Calculated properties

According to transition-state theory on rev-vdW-DF2//r2SCAN+rVV10, the reaction Ru(tmm)(CO)3 → Ru(tmm)(CO)2* + CO* (Ru(tmm)(CO)3 = tricarbonyl(trimethylenemethane)ruthenium) at a full inhibitor layer of 2,2,6,6-tetramethyl-3,5-heptanedione (enol) (bound by Hthd → C11H19O2* + ½ H2; 1.3 per nm²) on clean Cu(111) (1.48 nm² surface unit cell, gas-phase pressure of 10 Pa) (remark: not checked against measurements; from a constrained structure, not a true saddle; the inhibitors move aside, over an unknown barrier; the top may be a constrained point on the way into the layer; with estimated vibrations) has a lg(k/s⁻¹) for the reaction starting from the adsorbed state, 250 °C of 5.6.
At the RPBE-D3//r2SCAN+rVV10 level, SF$_6$ on am-HfO$_2$ with a surface OH concentration of 6.7×10¹⁴ cm⁻² (molecular adsorption, coverage 0.84 nm⁻²) (remark: not checked against measurements; one small patch, and a learned potential made the glass) shows an E$_{ads}$ (negative for stable adsorption) of -0.34 eV.
At the optB88-vdW//rev-vdW-DF2 level, the reaction Mo((CH3)3CNH)((CH3)3CN)(NH3)* → Mo((CH3)3CNH2)((CH3)3CN)(NH2)* on Mo/N-terminated β-Mo2N(001) (remark: the same calculation in rev-vdW-DF2 missed its lab check; the program warned about an electronic state; further bonds break past the saddle) shows a transition-state energy relative to the adsorbed reactant of 1.24 eV.
At the optB86b-vdW on r2SCAN geometries level, vacancy-assisted Cu migration in niobium nitride in P-6m2 (Nb-site substitutional–vacancy pair, vacancy also on the Nb site) (remark: not checked against measurements) shows a vacancy–solute binding energy, positive for attraction of 0.39 eV.
At the transition-state theory on optB88-vdW//r2SCAN+rVV10 level, the reaction C6H4N3* + H2 → benzotriazole + H* at a full inhibitor layer of benzotriazole (bound by benzotriazole + OH* → C6H4N3* + H2O; 2.1 per nm²) on amorphous SiO2 with 4.1 OH per nm² (1.45 nm² cell, gas at 10 Pa) (remark: r2SCAN+rVV10 missed its lab check on layers' densities and losses; one patch of a glass that a learned potential made; the slab has a lower form) shows a log10 of the site-normalized net reaction rate in s⁻¹ at 150 °C, with competing channels neglected of -17.1, a log10 of the site-normalized net reaction rate in s⁻¹ at 250 °C, with competing channels neglected of -13.4, a log10 of the site-normalized net reaction rate in s⁻¹ at 350 °C, with competing channels neglected of -10.8 and a log10 of the site-normalized net reaction rate in s⁻¹ at 450 °C, with competing channels neglected of -9.0.
According to r2SCAN+rVV10//rev-vdW-DF2, bond scission in adsorbed CH$_3$O yielding CH$_3$* + O* on the Ni/Si termination of NiSi(010) (Miller indices for b < a < c) (remark: not checked against measurements) has a ΔE of reaction with adsorbates at infinite separation of -1.46 eV.
At the transition-state theory on r2SCAN+rVV10 level, the reaction C4H4N* + H2 → pyrrole + H* at a full inhibitor layer of pyrrole (bound by pyrrole → C4H4N* + ½ H2; 4.6 per nm²) on clean Mo(110) (1.54 nm² surface unit cell, gas-phase pressure of 10 Pa) (remark: this method missed its lab check on layers' densities and losses) shows an Arrhenius desorption energy E$_{des}$ of the gaseous product, T = 250 °C of 0.53 eV, a log10 of the attempt frequency for desorption of the volatile product in s⁻¹ at 250 °C of 15.6 and a base-10 logarithm of the product desorption rate constant in s⁻¹ at 250 °C of 10.5.
According to ωB97X-D3(BJ), the transition state of the gas-phase protolysis PtCl2(CO)2 + HI → PtClI(CO)2 + HCl (singlet path) has an imaginary frequency ν‡ (absolute value) of 739 cm⁻¹ and a Hirshfeld group charge Q of the atoms originating from the first reactant of 0.15 e.
At the optB88-vdW//rev-vdW-DF2 level, the surface reaction Ti(NH$_2$)_ads → Ti(NH)_ads + H_ads on TiN(100), N/Ti termination (remark: the same calculation in rev-vdW-DF2 missed its lab check; the barrier may be too low, as DFT didn't follow the whole path) shows a transition-state energy relative to the adsorbed reactant of 0.86 eV.
At the rev-vdW-DF2//r2SCAN+rVV10 level, the removal of one surface atom as SiCl4(g) on reorganized amorphous Si$_3$N$_4$ surface with NH$_2$ and NH terminations after HCl adsorption to a coverage of 6.9 nm⁻² (1.16 nm² slab cell) (remark: not checked against measurements; a rebuilt layer, which a real surface needn't reach; an upper bound; one patch of a glass that a learned potential made) shows a removal energy at the easiest site found, with any ligands taken from the surface of 3.86 eV.
According to RPBE + dilute-defect thermodynamics, a missing Al atom in LiAl$_3$ in Pm-3m (remark: the same calculation in r2SCAN missed its lab check on diffusion in compounds) has an E$_f$^eff (300 °C, stoichiometric) of 0.87 eV, an E$_f$^eff (300 °C, 0.2 at.% excess Al) of 0.88 eV and an E$_f$^eff (300 °C, 0.2 at.% excess Li) of 0.85 eV.
According to ωB97M-V//PBE0-D3(BJ), the gas-phase reaction LaCl3(thf) → LaCl3 + THF (thf: tetrahydrofuran) (remark: not checked against measurements) has an enthalpy of bond dissociation at 298 K of 127.5 kJ mol⁻¹, a ΔG$_{rxn}$ at 298 K and 1 bar of 81 kJ mol⁻¹, a ΔG$_{rxn}$ at 500 K and 1 bar of 46 kJ mol⁻¹ and a ΔG$_{rxn}$ at 700 K and 1 bar of 12 kJ mol⁻¹.